intermetallic IrCoNi2Al4 (Pmm2, No. 25) | MS-B86bl (remark: doubtful: the average over energy may be far from the value at the Fermi level itself, and can even change the other way) | density of states within about 0.4 eV of the Fermi energy 0.456 states/eV per atom
intermetallic Mg4IrCu3 (P4/mmm, No. 123), neutral copper monovacancy (V_Cu) (site 1 of 3), 32-atom simulation cell | vdW-DF-cx | density of states within about 0.4 eV of the Fermi energy 0.373 states/eV per atom
zirconium silicide (ZrSi2) (Cmcm, No. 63), iron-for-silicon substitution (Fe_Si) (next to 2 Si and 6 Zr), substituted fraction x = 1/36 | PBEsol | density of states within about 0.4 eV of the Fermi energy 0.263 states/eV per atom | electron spin polarization in an energy window around E_F -7.01 % | net magnetic moment of the simulation cell (spin only) 2.905 μ_B | highest spin magnetic moment among all atomic sites 2.388 μ_B
As2 Si2 Ta1 V1 (P4mm, No. 99), zirconium-for-vanadium substitution (Zr_V), substituted fraction x = 1/4 | SCAN+rVV10 | density of states within about 0.4 eV of the Fermi energy 0.256 states/eV per atom
ordered Ta0.5Nb0.5Ru (P4/mmm, No. 123) | MS2 | density of states within about 0.4 eV of the Fermi energy 1.048 states/eV per atom
Mg3Y3PdCuAl (P3), neutral Al-on-Mg antisite, 27-atom cell | r2SCAN | density of states within about 0.4 eV of the Fermi energy 0.655 states/eV per atom
Hf4TaSSe9 (P1), neutral Se vacancy (site 9 of 9), 30-atom cell | HSE06+D3(BJ) | density of states within about 0.4 eV of the Fermi energy 0.104 states/eV per atom
zirconium tantalum silicide (Zr3TaSi2) (Fmm2, No. 42) | TM | density of states within about 0.4 eV of the Fermi energy 0.463 states/eV per atom
CaPtSn (P31m) | HSE06 | density of states within about 0.4 eV of the Fermi energy 0.366 states/eV per atom
RhPdNiAl (F-43m), Zn substituting for Ni, 1 in 8 | HSE06 (remark: doubtful: the run may have ended in a false, metastable or unconverged electronic or spin state) | density of states within about 0.4 eV of the Fermi energy 0.251 states/eV per atom | electron spin polarization in an energy window around E_F -38.05 % | net magnetic moment of the simulation cell (spin only) 7.646 μ_B | highest spin magnetic moment among all atomic sites 1.181 μ_B
nickel copper oxide (NiCu2O4) (Fddd, No. 70), palladium-for-nickel substitution (Pd_Ni), substituted fraction x = 1/4 | HSE06 | density of states within about 0.4 eV of the Fermi energy 0.151 states/eV per atom | electron spin polarization in an energy window around E_F -99.58 % | net magnetic moment of the simulation cell (spin only) 8 μ_B | highest spin magnetic moment among all atomic sites 2.012 μ_B
hafnium titanium nitride (Hf3Ti4N7) (I4mm, No. 107), zirconium-for-titanium substitution (Zr_Ti) (site 4 of 4), doped with 25% zirconium | AM05 | density of states within about 0.4 eV of the Fermi energy 0.365 states/eV per atom
W2IrRh5 (Amm2) | MS-B86bl | density of states within about 0.4 eV of the Fermi energy 0.661 states/eV per atom
1T-TaSe2 | r2SCAN | density of states within about 0.4 eV of the Fermi energy 0.473 states/eV per atom
zirconium chromium silicide (Zr2Cr3Si) (P63/mmc, No. 194) | HSE06 | density of states within about 0.4 eV of the Fermi energy 0.681 states/eV per atom
intermetallic MgLaCoAl2 (P4/mmm, No. 123), neutral aluminum monovacancy (V_Al), 30-atom simulation cell | LDA | density of states within about 0.4 eV of the Fermi energy 0.506 states/eV per atom
hafnium niobium titanium oxide (HfNb2TiO8) (Pm, No. 6) | r2SCAN | density of states within about 0.4 eV of the Fermi energy 0.230 states/eV per atom
C1 Mo2 N1 Ta2 (P-3m1, No. 164), oxygen-for-carbon substitution (O_C), substituted fraction x = 1/4 | HSE06 | density of states within about 0.4 eV of the Fermi energy 0.480 states/eV per atom
Sr4Mg3 (Cmmm), Li substituting for Mg, 1 in 12 | PBEsol | density of states within about 0.4 eV of the Fermi energy 1.076 states/eV per atom
Sc3TaCo4 (P4/mmm), Pt substituting for Co (8-fold site), 1 in 16 | PBEsol (remark: doubtful) | density of states within about 0.4 eV of the Fermi energy 0.758 states/eV per atom | net magnetic moment of the simulation cell (spin only) 6.186 μ_B | highest spin magnetic moment among all atomic sites 0.678 μ_B
Ni6Sb (P4/mmm) | MS1 | density of states within about 0.4 eV of the Fermi energy 0.858 states/eV per atom | electron spin polarization in an energy window around E_F -52.44 % | highest spin magnetic moment among all atomic sites 0.934 μ_B
calcium gallium germanide (Ca5GaGe2) (I4/mcm, No. 140), indium-for-germanium substitution (In_Ge), substituted fraction x = 1/8 | optPBE-vdW | density of states within about 0.4 eV of the Fermi energy 0.680 states/eV per atom
Zr6Co6Li2Ni (Immm) | LDA | density of states within about 0.4 eV of the Fermi energy 0.899 states/eV per atom
rhodium zinc boride (Rh2ZnB) (P21/m, No. 11) | SOGGA11 | density of states within about 0.4 eV of the Fermi energy 0.378 states/eV per atom
intermetallic HfScZnAl3 (R3m, No. 160) | LDA (VWN) | density of states within about 0.4 eV of the Fermi energy 0.636 states/eV per atom
Ag1 Al1 Ba1 Ga1 Sn1 (C2, No. 5) | r2SCAN | density of states within about 0.4 eV of the Fermi energy 0.335 states/eV per atom | E_mix (ref. BaAgAlGa2 and BaAgAlSn2, both Imm2) -16.43 meV atom⁻¹
intermetallic Ba3Pt4Sn4 (I-43m, No. 217), antimony-for-tin substitution (Sb_Sn), doped with 25% antimony | BEEF-vdW | density of states within about 0.4 eV of the Fermi energy 0.574 states/eV per atom
B2 C1 U1 (R-3m, No. 166) | PBEsol | density of states within about 0.4 eV of the Fermi energy 0.950 states/eV per atom | electron spin polarization in an energy window around E_F 29.15 % | highest spin magnetic moment among all atomic sites 1.412 μ_B
intermetallic Cr8Co (I4/mmm, No. 139) | MVS (remark: doubtful) | density of states within about 0.4 eV of the Fermi energy 0.772 states/eV per atom | electron spin polarization in an energy window around E_F 14.79 % | highest spin magnetic moment among all atomic sites 1.825 μ_B
intermetallic Pt4Pd3Al (I4/mmm, No. 139), neutral aluminum antisite on the palladium site (Al_Pd) (next to 4 Pd and 8 Pt), 32-atom simulation cell | r2SCAN | density of states within about 0.4 eV of the Fermi energy 0.800 states/eV per atom
P1 Pt3 Se4 Y8 (R-3m, No. 166) | r2SCAN-L | density of states within about 0.4 eV of the Fermi energy 0.652 states/eV per atom
strontium lanthanum platinum phosphide (SrLaPt2P2) (P-3m1, No. 164) | r2SCAN+SOC | density of states within about 0.4 eV of the Fermi energy 0.295 states/eV per atom